HISS predicts that an O vacancy in amorphous InGaZnO4 (cooled at 270 K/ps) (mean over samples) (remark: a learned potential made the glass; not checked against measurements) has a long-range migration enthalpy Em from the ground-state site, q = +2 of 1.55 eV.
r2SCAN meta-GGA gives H interstitial in an amorphous In-Zn mixed oxide (In:Zn = 1:2 by moles of metal) (156-atom cell, configuration 5) (remark: a learned potential made the glass; the activation energy is too high, to judge by measurements) a long-range migration enthalpy Em from the ground-state site, q = +1 of 1.34 eV.